DFT results

Compound & System & Functional & Remark & Result \\
\hline
V_O with 2 added H near the a-Al2O3/a-InGa3Zn2O8 interface & 0.7 Å into the amorphous Al2O3 from interface 1 & HISS & one site in one model; one charge is only metastable; the passivant doesn't stay bonded at the defect; includes a wider rearrangement of the stack; an unsure charge correction; the same calculation in HSE06 missed its lab check & (+4/+2) charge transition level above the a-InGa3Zn2O8 VBM 4.16 eV; (+4/0) charge transition level above the a-InGa3Zn2O8 VBM 3.98 eV \\
V_O with 2 added H near the a-HfO2/a-InGa3Zn2O8 interface & 1.0 Å into the amorphous HfO2 from interface 1 & HSE06 hybrid DFT & one site in one model; one charge is only metastable; this method missed its lab check & (+2/0) charge transition level above the a-InGa3Zn2O8 VBM 3.60 eV \\